compound & space group & method & bulk modulus [GPa] \\
\hline
CaAuCu4 & F-43m & PBEsol & 115 \\
AlBiS$_{2}$ & P2/c & PET-OMat-S (machine-learned potential) & 69 \\
Y2NO & R-3m & PBEsol & 167 \\
YInBr$_{6}$ & C2 & LDA & 15 \\
AgZnScSe$_{3}$ & Cm & MACE-MPA-0 (machine-learned potential) & 44 \\
Cs3AuI2 & I4/mmm & PET-MAD-S 1.6 (machine-learned potential) & 9 \\
Y$_{2}$SSe$_{2}$ & Immm & PBEsol & 47 \\
NiAlSb & F$\bar{4}$3m & SG4 & 116 \\